{"formula": "Ba2Pb", "sg": "Pnma", "xc": "r²SCAN", "mean atoms-in-molecules (AIM) charge on Ba [e]": 1.10, "mean atoms-in-molecules (AIM) charge on Pb [e]": -2.20}
{"formula": "rhombohedral Cs3K3PbI8", "sg": "R-3m, No. 166", "xc": "r2SCAN+rVV10", "mean atoms-in-molecules (AIM) charge on Cs [e]": 0.82, "mean atoms-in-molecules (AIM) charge on K [e]": 0.83, "mean atoms-in-molecules (AIM) charge on Pb [e]": 1.03, "mean atoms-in-molecules (AIM) charge on I [e]": -0.75}
{"formula": "WSi2O6", "sg": "C2/c", "xc": "r2SCAN+U", "mean atoms-in-molecules (AIM) charge on W [e]": 2.58, "mean atoms-in-molecules (AIM) charge on Si [e]": 3.35, "mean atoms-in-molecules (AIM) charge on O [e]": -1.55}
{"formula": "orthorhombic Ta4RuC2", "sg": "Cmcm, No. 63", "xc": "r²SCAN", "mean atoms-in-molecules (AIM) charge on Ta [e]": 1.44, "mean atoms-in-molecules (AIM) charge on Ru [e]": -1.67, "mean atoms-in-molecules (AIM) charge on C [e]": -2.04}
{"formula": "cubic ScRuPtAl", "sg": "F-43m, No. 216", "xc": "r²SCAN", "mean atoms-in-molecules (AIM) charge on Sc [e]": 1.59, "mean atoms-in-molecules (AIM) charge on Ru [e]": -1.29, "mean atoms-in-molecules (AIM) charge on Pt [e]": -2.15, "mean atoms-in-molecules (AIM) charge on Al [e]": 1.86}
{"formula": "tetragonal Sc2Hf2Ag", "sg": "I4/mmm, No. 139", "xc": "r²SCAN", "mean atoms-in-molecules (AIM) charge on Sc [e]": 1.26, "mean atoms-in-molecules (AIM) charge on Hf [e]": -0.50, "mean atoms-in-molecules (AIM) charge on Ag [e]": -1.43}
{"formula": "C15H10N2OS", "sg": "P-1", "xc": "r2SCAN+rVV10", "mean atoms-in-molecules (AIM) charge on C [e]": 0.18, "mean atoms-in-molecules (AIM) charge on H [e]": 0.08, "mean atoms-in-molecules (AIM) charge on O [e]": -1.17, "mean atoms-in-molecules (AIM) charge on N [e]": -1.25, "mean atoms-in-molecules (AIM) charge on S [e]": 0.17}
{"formula": "CaZnAs2", "sg": "P4/nmm", "xc": "r²SCAN", "mean atoms-in-molecules (AIM) charge on Ca [e]": 1.43, "mean atoms-in-molecules (AIM) charge on Zn [e]": 0.48, "mean atoms-in-molecules (AIM) charge on As [e]": -0.95}
{"formula": "orthorhombic TiMoB2", "sg": "Pmc21, No. 26", "xc": "r²SCAN", "mean atoms-in-molecules (AIM) charge on Ti [e]": 1.46, "mean atoms-in-molecules (AIM) charge on Mo [e]": 0.51, "mean atoms-in-molecules (AIM) charge on B [e]": -0.98}
{"formula": "monoclinic Ba3Al2Te6", "sg": "C2/c, No. 15", "xc": "r2SCAN+rVV10", "mean atoms-in-molecules (AIM) charge on Ba [e]": 1.44, "mean atoms-in-molecules (AIM) charge on Al [e]": 2.01, "mean atoms-in-molecules (AIM) charge on Te [e]": -1.39}
{"formula": "CaYAu2", "sg": "P4/mmm", "xc": "r²SCAN", "mean atoms-in-molecules (AIM) charge on Ca [e]": 1.38, "mean atoms-in-molecules (AIM) charge on Y [e]": 1.72, "mean atoms-in-molecules (AIM) charge on Au [e]": -1.55}
{"formula": "monoclinic Mg2TaMoO6", "sg": "P21/m, No. 11", "xc": "r2SCAN+U", "mean atoms-in-molecules (AIM) charge on Mg [e]": 1.77, "mean atoms-in-molecules (AIM) charge on Ta [e]": 3.00, "mean atoms-in-molecules (AIM) charge on Mo [e]": 1.98, "mean atoms-in-molecules (AIM) charge on O [e]": -1.42}